DFT results

H/Si(001)-(2×1) with ε∥ = +3.0%, reaction H* + H* → H2(g) (recombinative desorption) with one atom from each of two neighbouring top atoms that aren't dimerised (SiH-H and SiH-H), 2.51 nm² surface cell by transition-state theory on HSE06-D3(BJ)//r²SCAN+rVV10 (remark: r2SCAN+rVV10 missed its lab check on barriers; a lower path may exist) → common logarithm of the reaction rate constant over the barrier (s⁻¹) at T = 400 °C -4.4, common logarithm of the reaction rate constant over the barrier (s⁻¹) at T = 600 °C 0.2, common logarithm of the reaction rate constant over the barrier (s⁻¹) at T = 800 °C 3.0, common logarithm of the reaction rate constant over the barrier (s⁻¹) at T = 1000 °C 5.0
Cl/Si(001)-(2×1), Cl-covered everywhere but the reaction site, reaction H* + H* → H2(g) (recombinative desorption) at the two atoms of one dimer (Ge-H and Ge-H), 2.36 nm² surface cell by transition-state theory on r²SCAN+rVV10 (remark: this method missed its lab check on barriers) → common logarithm of the reaction rate constant over the barrier (s⁻¹) at T = 400 °C -2.8, common logarithm of the reaction rate constant over the barrier (s⁻¹) at T = 600 °C 1.0, common logarithm of the reaction rate constant over the barrier (s⁻¹) at T = 800 °C 3.4, common logarithm of the reaction rate constant over the barrier (s⁻¹) at T = 1000 °C 5.0
OH-terminated α-cristobalite SiO2(101), 4.9 single SiOH/nm², reaction O-InMe2* + NH3 → O-InMe(NH2)* + CH4 (co-reactant's ligand exchange; following O-H* + InMe3 → O-InMe2* + CH4; the grafted In is bonded to one O and one OH of the surface), 1.63 nm² surface cell by transition-state theory on rev-vdW-DF2//r²SCAN+rVV10 (remark: r2SCAN+rVV10 missed its lab check on barriers) → log10 of the rate constant in s⁻¹ from the adsorbed state at 300 °C 2.9, log10 of the rate constant in s⁻¹ from the adsorbed state at 400 °C 4.2